According to PBEsol on r2SCAN+rVV10 geometries, a short-circuited TiN(111)/Al$_{0.67}$Sc$_{0.33}$N(0001)/TiN(111) capacitor with a wurtzite film and Ti-terminated electrodes (8 cation planes, ordered zigzag-chain alloy, strained rock-salt TiN (film lattice), abrupt monodomain, Mo replacing the metal of the top electrode's first plane, P toward the top interface) (remark: the same calculation in HSE06 missed its lab check; the electrode is strained by up to 5.6%) has an electron barrier (interface that the polarization points away from) of 0.51 eV, an electron barrier (interface that the polarization points toward) of 1.40 eV, a hole barrier (interface that the polarization points away from) of 2.38 eV and a hole barrier (interface that the polarization points toward) of 1.48 eV.
According to PBEsol with a finer k-mesh on r2SCAN+rVV10 geometries, a shorted capacitor of polar (Pca21) Hf0.5Zr0.5O2 (001) between Ag(110) electrodes (8 cation planes thick, ordered alloy, fcc Ag strained to fit the film, abrupt single-domain model, polarization counted from cubic fluorite) (remark: the same calculation in HSE06 missed its lab check; the electrode is strained by up to 6.8%; an electrode reconstructed) has an electron barrier (interface that the polarization points away from) of 2.54 eV, an electron barrier (interface that the polarization points toward) of 2.06 eV, a hole barrier (interface that the polarization points away from) of 1.53 eV and a hole barrier (interface that the polarization points toward) of 2.01 eV.
According to PBEsol with a finer k-mesh on r2SCAN+rVV10 geometries, a shorted capacitor of polar (Pca21) Hf0.5Zr0.5O2 (001) between Ti-ended TiN(111) electrodes (8 cation planes thick, ordered alloy, rock-salt TiN strained to fit the film, abrupt single-domain model, polarization counted from cubic fluorite, with Ta in place of all the outermost cations and 1/2 O added for each outermost cation at its top interface, polarized toward the top interface) (remark: the same calculation in HSE06 missed its lab check) has an electron barrier (interface that the polarization points away from) of 0.75 eV, an electron barrier (interface that the polarization points toward) of 0.98 eV, a hole barrier (interface that the polarization points away from) of 3.29 eV and a hole barrier (interface that the polarization points toward) of 3.06 eV.
At the r2SCAN+rVV10 level, a shorted capacitor of polar (Pca21) Hf0.5Zr0.5O2 (001) between Mo(110) electrodes (8 cation planes thick, ordered alloy, bcc Mo strained to fit the film, abrupt single-domain model, polarization counted from cubic fluorite, with Nb in place of the metal of the electrode's first plane at its top interface, polarized toward the top interface) (remark: the same calculation in HSE06 missed its lab check) shows an electron barrier (interface that the polarization points away from) of 1.56 eV, an electron barrier (interface that the polarization points toward) of 1.18 eV, a hole barrier (interface that the polarization points away from) of 3.06 eV and a hole barrier (interface that the polarization points toward) of 3.44 eV.
According to r2SCAN+rVV10, a short-circuited Cr(001)/PbTiO$_{3}$(001)/Cr(001) capacitor with a tetragonal P4mm film (16 cation planes thick, ending in TiO2 below and PbO above, bcc Cr strained to fit the film, abrupt single-domain model, polarized toward the top interface) (remark: the same calculation in HSE06 missed its lab check; carriers spilled into the film in r2SCAN+rVV10, so barriers and fields reflect a pinned band edge, not the interface) has an electron barrier (interface that the polarization points away from) of 0.38 eV, an electron barrier (interface that the polarization points toward) of -0.14 eV, a hole barrier (interface that the polarization points away from) of 1.65 eV and a hole barrier (interface that the polarization points toward) of 2.17 eV.
At the PBEsol with a finer k-mesh on r2SCAN+rVV10 geometries level, a short-circuited ZrN(111)/Al$_{0.75}$Y$_{0.25}$N(0001)/ZrN(111) capacitor with a wurtzite film and Zr-terminated electrodes (8 cation layers, ordered alloy whose minority cations form zigzag chains, rocksalt ZrN pseudomorphic to the film, single ferroelectric domain, abrupt junctions) (remark: the same calculation in HSE06 missed its lab check; carriers spilled into the film in r2SCAN+rVV10, so barriers and fields reflect a pinned band edge, not the interface) shows an electron barrier (interface that the polarization points away from) of -0.56 eV, an electron barrier (interface that the polarization points toward) of 1.00 eV, a hole barrier (interface that the polarization points away from) of 3.27 eV and a hole barrier (interface that the polarization points toward) of 1.71 eV.
At the RPBE on r2SCAN+rVV10 geometries level, a shorted capacitor of polar (Pca21) HfO2 (111) between Ni(111) electrodes (6 cation planes thick, fcc Ni strained to fit the film, abrupt single-domain model, polarization counted from cubic fluorite) (remark: the same calculation in HSE06 missed its lab check) shows an electron barrier (interface that the polarization points away from) of 1.86 eV, an electron barrier (interface that the polarization points toward) of 1.90 eV, a hole barrier (interface that the polarization points away from) of 2.68 eV and a hole barrier (interface that the polarization points toward) of 2.64 eV.
According to PBEsol with a finer k-mesh on r2SCAN+rVV10 geometries, an MFM capacitor of o-phase (Pca21) Hf$_{0.5}$Zr$_{0.5}$O$_{2}$ (001) with its TaN(001) top and bottom electrodes shorted (8 cation layers, ordered alloy, rock-salt TaN strained to match the film, abrupt interfaces, single domain, polarization referenced to cubic fluorite) (remark: the same calculation in HSE06 missed its lab check; the electrode is strained by up to 6.9%) has an electron barrier (interface that the polarization points toward) of 0.83 eV.